r²SCAN+rVV10 gives Ba2P2S6 [P21/c] (at 600 K) a frequency below which phonons contribute 50% of κ$_L$ in 100 nm grains of 32 cm-1 and a frequency below which phonons contribute 90% of κ$_L$ in 100 nm grains of 77 cm-1. r²SCAN+rVV10 predicts that SnB$_2$O$_3$F$_2$ [P31m] has a ΔE$_f$ of -2.57 eV atom⁻¹.